First-principles data

HSE06 on r2SCAN geometries run on low-density a-InGaZnO₄ model with ρ = 5.24 g·cm⁻³, O atom (bonded to 2 Ga and 1 Zn at 1.84 to 1.98 Å), defect-free, quenched sample 2 (remark: such values missed their lab check; a learned potential made the glass) finished: nuclear quadrupole coupling constant C_Q of ¹⁷O = 5.92 MHz